According to rVV10, the neutral point defect W_{Te} (site 2 of 2) in WSTe (space group P-6m2, #187) (pure-element reservoirs, 36-atom supercell) has a defect formation energy of 3.51 eV.
According to GGA-PBE, the neutral point defect Va_{Fe} in beta-iron monoboride (Fe-rich environment, 32 atoms per supercell) has a defect formation energy of 1.61 eV.
According to PET-OMat-S (machine-learned potential), the point defect In_{Al} in aluminum nitride (substituted fraction x = 1/18) has a substitution energy of 3.56 eV.
At the RPBE level, the (010) surface of Cu2InAlO4 (space group C2/m) (4.6 Å film) shows a calculated smallest direct gap of 0.462 eV.
According to GGA-PBE, a neutral Mg vacancy in MgSnAs2 (space group R3m) (28-atom cell) has a density of states within about 0.4 eV of the Fermi level of 0.287 states/eV per atom.
According to PBE0@PBE, a (100)-oriented BiAgSCl2 surface (space group Cmcm, #63) (6.0 Å slab) has a calculated band gap of 3.69 eV.
According to r²SCAN, a (100)-oriented CoFeB2 surface (space group Pmn2_1, #31) (9.0 Å slab) (remark: doubtful) has a density of states within about 0.2 eV of the Fermi level of 0.490 states/eV per atom, a spin polarisation near the Fermi level of -18.13 % and a largest spin moment on one atom of 2.332 μB.
At the MACE-MPA-0 (machine-learned potential) level, the neutral point defect O_{i} in tantalum monocarbide (space group I4/mmm, #139) (in-plane strain: -2% biaxial, plane: (001), cell size: 32 atoms, μ_i = μ_i(pure element)) shows a defect formation energy of 3.06 eV.
At the GGA-PBEsol level, the neutral point defect Va_{In} (site 3 of 6) in In6PAs5 (space group Cm, #8) (pure-element reservoirs, 36-atom supercell) shows a defect formation energy of 3.23 eV.
At the GGA-PBE level, hexagonal titanium diboride shows a resistivity times mean free path, ρλ (along c) of 26.79 10⁻¹⁶ Ω m².
At the GGA-PBE level, ordered Hf0.25Zr0.5Ti0.25O2 (space group Pmm2, #25) shows a volume of 11.1 Å³ per atom.
At the revPBE level, a (010)-oriented TiZrHfN3 surface (space group Imm2, #44) (6.7 Å slab) shows a density of states within about 0.2 eV of the Fermi level of 0.332 states/eV per atom.
According to MACE-MPA-0+D3(BJ) (machine-learned potential), a (010)-oriented ordered Mg0.5Zn0.5O surface (space group Cm, #8) (6.6 Å slab) has a surface energy of 1.47 J/m².
At the GGA-PBEsol level, a (100)-oriented MoSi2-type Al2Fe surface (space group I4/mmm, #139) (5.9 Å slab) (remark: doubtful) shows a surface energy of 2.70 J/m².
At the r²SCAN level, the neutral point defect Va_{O} in Sc2CO (space group R-3m, #166) (28-atom supercell) shows a density of states within about 0.4 eV of the Fermi level of 0.143 states/eV per atom.
According to LAK, RuIr2NiAl4 (space group R-3m) (remark: doubtful: it includes the strain energy of another functional's geometry) has an energy of formation of -0.94 eV per atom.
According to GGA-PBEsol, the (010) surface of HfZrIn2 (space group P21/m) (6.1 Å film) has a work function of 4.25 eV.
At the PBE+U level, the (001) surface of vanadium dioxide(R) (4.3 Å slab) (remark: doubtful: it includes the strain energy of another functional's geometry) shows a surface energy of 1.47 J/m².
According to LAK, the (001) surface of RbF (space group Fm-3m) (8.2 Å film) (remark: doubtful: it includes the strain energy of another functional's geometry) has a surface energy of 0.22 J/m².
At the PBE+D3(BJ) level, the point defect Mo_{Nb} in SbNbS4 (space group P3m1, #156) (substituted fraction x = 1/4) shows a lattice constant a of 3.513 Å, a lattice constant c of 11.65 Å, a mean distance from the doped site to its 6 nearest neighbours of 2.491 Å and a change in volume per atom of 0.003 %.
At the rev-vdW-DF2 level, a sheet of GeTe (space group Ibam) (1 layer) shows an energy of formation of 0.13 eV per atom.
At the SevenNet-0 (machine-learned potential) level, a (001)-oriented alpha-PbO2-type germanium oxide surface (9.7 Å slab) shows a surface energy of 1.00 J/m².
According to GGA-PBEsol, ZnHg2Te3 (space group C2, #5) (remark: doubtful: the gap is so narrow that the bands may be inverted) has a mean electron mass of 0.22 electron masses.
At the GGA-PBEsol level, the (11-20) surface of GaAlPSb (space group R3m) (8.2 Å film) shows an ionization potential of 5.03 eV.
At the PBEsol+D3 level, InGaSe2 (space group P3m1) (remark: doubtful: it includes the strain energy of another functional's geometry) shows an energy of formation of -0.51 eV per atom.
At the r²SCAN level, the neutral point defect As_{P} (next to 4 Al) in ordered In0.2Al0.8P0.6As0.4 (space group R3m, #160) (40-atom supercell) (remark: doubtful) shows a calculated widest gap near the Fermi level of 1.553 eV.
According to PET-OMat-S (machine-learned potential), Sn2Hg2PbS5 (space group I4/mmm, #139) has a highest zone-centre vibration of the computed cell of 230.3 cm⁻¹.
At the MACE-MPA-0+D3(BJ) (machine-learned potential) level, lanthanum lutetium oxide (space group P3m1, #156) shows a volume of 14.3 Å³ per atom.
According to GGA-PBE, the point defect Bi_{Mg} in FeMg2SrH8 (space group P-3m1, #164) (substituted fraction x = 1/6) has a substitution energy of 3.82 eV.
At the LDA level, a sheet of NbSe2 (space group P63/mmc) (1 layer) shows an energy of formation of -0.83 eV per atom.
At the PBE+D3(BJ) level, I substituting for Se in SnPtS3Se (space group P3m1) (under -0.8% of biaxial strain in the (0001) plane (on the ordered crystal's own axes), 1 in 4) shows a lattice constant a of 3.618 Å, a lattice constant c of 11.39 Å, a mean distance from the doped site to its 3 nearest neighbours of 3.008 Å and a change in volume per atom of 2.382 %.
According to LDA, a neutral Si-on-Sn antisite in SnSi3Ge4 (space group Pmm2) (32-atom cell, from the pure elements) has a defect formation energy of -0.10 eV.